{"compound": "monoclinic HfO2", "space_group": "P21/c", "system": "Mg on Hf's site next to interstitial H, net spin 1 μB at charge -2 and 0 μB at charge -3, in a metastable form at charge -2", "method": "DD-r2SCAN", "remark": "one charge is never the lowest (negative U); the pair isn't bound at some charges; one vibration describes it poorly; such values missed their lab check", "electron–phonon coupling strength (Huang–Rhys factor) in charge state -2, from the geometry of charge state -3": 22, "ħω_eff, charge state q = -2, along the -2/-3 configuration coordinate [meV]": 89, "electron–phonon coupling strength (Huang–Rhys factor) in charge state -3, from the geometry of charge state -2": 67, "ħω_eff, charge state q = -3, along the -2/-3 configuration coordinate [meV]": 48}
{"compound": "silicon", "system": "silicon interstitial, net magnetization 1 μB (q = +1), 0 μB (q = 0), metastable geometry for q = 0", "method": "DD-r2SCAN", "remark": "one charge is never the lowest (negative U); one vibration describes it poorly; such values missed their lab check", "electron–phonon coupling strength (Huang–Rhys factor) in charge state +1, from the geometry of charge state 0": 23, "ħω_eff, charge state q = +1, along the +1/0 configuration coordinate [meV]": 18, "electron–phonon coupling strength (Huang–Rhys factor) in charge state 0, from the geometry of charge state +1": 17, "ħω_eff, charge state q = 0, along the +1/0 configuration coordinate [meV]": 12, "spectral width of the emission at T = 0 K (e⁻ capture, initial q = +1) [eV]": 0.10, "free-to-bound emission linewidth at 0 K (hole capture in charge state 0) [eV]": 0.18}